DFT results

compound & symmetry & system & functional & remark & surface energy σ [J m⁻²] \\
\hline
TiCoAl & P63/mmc & (10-10) surface, 3.6 Å film & r2SCAN meta-GGA & - & 2.23 \\
NdAlH6 & R-3m & (11-20) surface, 6.3 Å film & GGA-PBEsol & - & 0.50 \\
V$_{5}$Ni(010) & Cmmm, No. 65 & film 18.1 angstroms in thickness & r2SCAN meta-GGA & - & 3.13 \\
Fe2CoPd3 & P4/mmm & (110) surface, 3.7 Å film & r2SCAN meta-GGA & - & 1.87 \\
AgAl$_{3}$(100) & P4/nmm, No. 129 & film 10.1 angstroms in thickness & r2SCAN meta-GGA & - & 1.00 \\
Nb3SiN & Cmcm & (110) surface, 9.4 Å film & MACE-MPA-0 (machine-learned potential) & - & 2.07 \\
Mg$_{3}$Hf$_{2}$(11$\bar{2}$0) & R$\bar{3}$m, No. 166 & film 7.9 angstroms in thickness & PET-MAD-S 1.6 (machine-learned potential) & - & 1.38 \\
Mg$_{2}$Ir$_{2}$Si(100) & P4/mbm, No. 127 & film 9.1 angstroms in thickness & rev-vdW-DF2 & doubtful: it includes the strain energy of another functional's geometry & 1.98 \\
BeHgS$_{2}$(11$\bar{2}$0) & R3m, No. 160 & film 5.6 angstroms in thickness & LDA+SOC & doubtful: it includes the strain energy of another functional's geometry & 0.39 \\
YNiZn3 & P21/m & (001) surface, 13.0 Å film & vdW-DF & doubtful: it includes the strain energy of another functional's geometry & 1.43 \\
VWMo$_{2}$Si$_{8}$(010) & Cmm2, No. 35 & film 7.8 angstroms in thickness & PET-OMat-S (machine-learned potential) & - & 2.16 \\
Ta$_{4}$W$_{4}$Mo$_{3}$(100) & C2/m, No. 12 & film 14.3 angstroms in thickness & EAM (force field) & - & 2.72 \\
SrMn2F6 & C2/m & (010) surface, 4.1 Å film & GGA-PBEsol & not the ground state & 0.35 \\
Co$_{3}$Al$_{4}$(11$\bar{2}$0) & R3m, No. 160 & film 6.8 angstroms in thickness & WC & doubtful: it includes the strain energy of another functional's geometry & 1.78 \\
HfTiN & P3m1 & (11-20) surface, 9.3 Å film & r2SCAN+SOC & doubtful: it includes the strain energy of another functional's geometry & 2.39 \\
V10Co & C2/m & (100) surface, 10.4 Å film & SevenNet-l3i5 (machine-learned potential) & - & 2.95 \\
FeIr$_{4}$Rh$_{3}$(010) & C2/m, No. 12 & film 5.4 angstroms in thickness & r2SCAN meta-GGA & - & 2.92 \\
Rh$_{8}$Pd(100) & I4/mmm, No. 139 & film 8.0 angstroms in thickness & HSE06 hybrid DFT & doubtful: it includes the strain energy of another functional's geometry & 2.48 \\
Sr$_{2}$PtH$_{6}$(110) & Cmce, No. 64 & film 10.3 angstroms in thickness & PET-MAD-S 1.6 (machine-learned potential) & - & 0.67 \\
Ag$_{13}$In$_{2}$(100) & P$\bar{1}$, No. 2 & film 9.9 angstroms in thickness & HSE06 hybrid DFT & doubtful: it includes the strain energy of another functional's geometry & 0.92 \\
FeCo$_{3}$Ni$_{2}$(110) & C2/m, No. 12 & film 9.6 angstroms in thickness & HSE06 hybrid DFT & doubtful: it includes the strain energy of another functional's geometry & 2.09 \\
RhCo2Ni & I4/mmm & (100) surface, 7.1 Å film & DFT-LDA & doubtful: it includes the strain energy of another functional's geometry & 3.21 \\
Ba$_{4}$SiGe(11$\bar{2}$0) & R$\bar{3}$m, No. 166 & film 13.9 angstroms in thickness & HISS+SOC & doubtful: it includes the strain energy of another functional's geometry & 0.50 \\
Li2BaMg2Si2 & R-3m & (10-10) surface, 3.9 Å film & BLYP & doubtful: it includes the strain energy of another functional's geometry & 0.69 \\
Sr$_{2}$IrO$_{3}$(100) & Immm, No. 71 & film 5.5 angstroms in thickness & SevenNet-0 (machine-learned potential) & - & 1.09 \\
ScCo$_{2}$(10$\bar{1}$0) & P6$_{3}$/mmc, No. 194 & film 8.2 angstroms in thickness & HSE06 hybrid DFT & doubtful: it includes the strain energy of another functional's geometry & 1.58 \\
Au$_{5}$Cu$_{6}$Zn(001) & Immm, No. 71 & film 5.9 angstroms in thickness & r2SCAN meta-GGA & - & 1.25 \\
Mg$_{2}$Au$_{9}$(001) & C2/m, No. 12 & film 18.7 angstroms in thickness & SevenNet-0 (machine-learned potential) & - & 0.79 \\
HfTaNb & I4mm & (100) surface, 5.0 Å film & HSE06 hybrid DFT & doubtful: it includes the strain energy of another functional's geometry & 2.08 \\
BaAuGa$_{2}$(001) & Cmcm, No. 63 & film 10.8 angstroms in thickness & PET-MAD-S 1.6 (machine-learned potential) & - & 0.70 \\
Zr$_{2}$Co$_{3}$Si$_{4}$(110) & Cmce, No. 64 & film 7.2 angstroms in thickness & HSE06 hybrid DFT & doubtful: it includes the strain energy of another functional's geometry & 2.44 \\
Sc3BiTe2 & Immm & (001) surface, 12.4 Å film & GGA-PBEsol & - & 0.78 \\